Simulation summary

| crystal | case | method | remark | isotropic ⁶⁷Zn hyperfine coupling constant [MHz] | principal ⁶⁷Zn hyperfine coupling constant of smallest magnitude [MHz] | intermediate-magnitude principal value of the ⁶⁷Zn hyperfine tensor [MHz] | largest-magnitude principal value of the ⁶⁷Zn hyperfine tensor [MHz] |
|---|---|---|---|---|---|---|---|
| amorphous Ga-Zn oxide (Ga:Zn = 1:2) | Zn atom (neighbours O at 1.92, 1.95, 2.04 and 2.23 Å; nearest metal Zn at 2.87 Å; 5.14 Å from the defect) at an O vacancy holding one H (charge 0; as H on metal; the missing O was bonded to 1 Ga and 3 Zn; nearest metals Ga at 1.7 Å, Zn at 2.0 Å, Zn at 2.8 Å, Zn at 3.1 Å and Ga at 3.5 Å) | r2SCAN meta-GGA | not checked against measurements; a learned potential made the glass; the structure isn't a minimum in HSE06; it may ionize in a larger cell; the isotropic part lacks core polarization; this form is never the stable one in HSE06 | 37.3 | 35.2 | 35.8 | 40.9 |
| amorphous In-Zn oxide (In:Zn = 2:1) | Zn atom (neighbours O at 1.94, 2.02, 2.06 and 2.10 Å; nearest metal Zn at 2.93 Å; 4.0 Å from the defect) at an O vacancy holding one H (charge 0; as H on metal; the missing O was bonded to 2 In and 2 Zn; nearest metals Zn at 1.8 Å, Zn at 2.1 Å, In at 2.5 Å, In at 2.8 Å and In at 3.1 Å) | r2SCAN meta-GGA | not checked against measurements; a learned potential made the glass; it may ionize in a larger cell; the isotropic part lacks core polarization; this form is never the stable one in HSE06 | 28.3 | 23.8 | 25.4 | 35.7 |
| amorphous Ga-Zn-O with Ga:Zn = 1:1 | Zn atom (neighbours O at 1.93, 1.99 and 2.06 Å; nearest metal Ga at 2.86 Å; 2.28 Å from the defect) with the most spin in its sphere at an O vacancy holding one H (charge 0; as H on metal; the missing O was bonded to 2 Ga and 1 Zn; nearest metals Ga at 1.7 Å, Ga at 1.9 Å, Zn at 2.3 Å, Zn at 3.0 Å and Zn at 3.3 Å) | r2SCAN meta-GGA | not checked against measurements; a learned potential made the glass; it may ionize in a larger cell; the isotropic part lacks core polarization; this form is never the stable one in HSE06 | 353 | 343 | 345 | 372 |
| am-InGaZnO4 | Zn atom (neighbours O at 1.90, 1.99 and 2.12 Å; H at 1.76 Å; nearest metal Ga at 2.86 Å; 1.76 Å from the defect) at an O vacancy holding one H (charge 0; as H on metal; the missing O was bonded to 1 Ga and 2 Zn; nearest metals Ga at 1.9 Å, Zn at 1.9 Å, Zn at 2.2 Å, Zn at 3.4 Å and Ga at 3.8 Å) | HSE06 on r²SCAN geometries | not checked against measurements; a learned potential made the glass; it may ionize in a larger cell; the isotropic part lacks core polarization; this form is never the stable one in HSE06 | 36.9 | 34.3 | 35.5 | 41.0 |
| a-In–Ga–Zn–O with cation ratio In:Ga:Zn = 1:2:1 | Zn atom (neighbours O at 1.90, 1.93, 2.01 and 2.13 Å; nearest metal Ga at 2.96 Å; 6.19 Å from the defect) at an O vacancy holding one H (charge 0; as H on metal; the missing O was bonded to 1 In and 2 Ga; nearest metals Ga at 1.8 Å, Ga at 2.3 Å, Ga at 3.1 Å, In at 3.4 Å and Ga at 3.5 Å) | LAK on r²SCAN geometries | not checked against measurements; a learned potential made the glass; the isotropic part lacks core polarization; this form is never the stable one in HSE06 | 10.9 | 9.6 | 10.4 | 12.6 |